Computed values

With GGA-PBEsol, we obtain for Mg2Hg (space group Pnma) an energy of formation of -0.27 eV per atom. Measurements on Mg2Hg (phase not stated) find a formation enthalpy of -79.9 kJ/mol, or -0.276 eV/atom (298 K, Knudsen effusion mass spectrometry).